At the r2SCAN+rVV10 level, the reaction O-H* + O-WCl4* → (O)2WCl3* + HCl (later ligand exchange; following O-H* + WCl5 → O-WCl4* + HCl; the grafted W is bonded to one O and one OH of the surface) on amorphous InGaZnO4 with 6.9 OH per nm² (1.16 nm² cell) (remark: charge probably enters the slab's conduction band, so it's sensitive to the k-mesh and method; may be largely strain; one patch of a glass that a learned potential made; other bonds change too; the reference surface relaxed to a lower form; the starting fragment isn't quite the equation's) shows a new W-O bond length in the product of 1.83 Å.